free-standing (111) slab of monoclinic (P21/c) ZrO2 with 5 cation layers, 4 O replaced by NH on each surface per 49 Å² cell
functional: r2SCAN on r2SCAN+rVV10 geometries
remark: not checked against measurements; sensitive to the arrangement of H
unsigned vacuum potential jump ΔV_vac between opposite faces: 0.00 eV

free-standing (100) slab of monoclinic (P21/c) HfO2 with 6 cation layers, 27 Å² surface cell, 1 HF added to each of the top and bottom faces
functional: r2SCAN+rVV10
remark: not checked against measurements; sensitive to the arrangement of H
unsigned vacuum potential jump ΔV_vac between opposite faces: 0.00 eV
ionization energy shift with respect to the bare film (referenced to the bulk band edge, average of both faces): 0.37 eV

free-standing (112)-oriented anatase TiO2 film (I41/amd, 6 cation layers thick), 1 O replaced by NH on each surface per 29 Å² cell
functional: r2SCAN on r2SCAN+rVV10 geometries
remark: not checked against measurements; sensitive to the arrangement of H
unsigned vacuum potential jump ΔV_vac between opposite faces: 0.01 eV

free-standing (011) slab of monoclinic (P21/c) Hf0.5Zr0.5O2 with 8 cation layers, ordering: alternating Hf/Zr planes, surface substitution: O → NH, 3 per face per cell, cell area: 38 Å²
functional: r2SCAN+rVV10
remark: not checked against measurements; sensitive to the arrangement of H
unsigned vacuum potential jump ΔV_vac between opposite faces: 0.03 eV
ionization energy shift with respect to the bare film (referenced to the bulk band edge, average of both faces): -0.68 eV